Calculated properties

- gas-phase silylation Cu(acac)2 + SiH4 → Cu(SiH3)(acac) + Hacac, Hacac: acetylacetone (enol), acac: acetylacetonate: ωB97X-D3(BJ) d(Cu–Si) of the new bond in the first product 2.30 Å, MBO(Cu–Si) for the new bond in the first product 0.93, q_Cu (Hirshfeld, product 1) 0.48 e, distance between the newly bonded H and O atoms in the second product 1.01 Å, Mayer bond order of the new H-O bond in the second product 0.86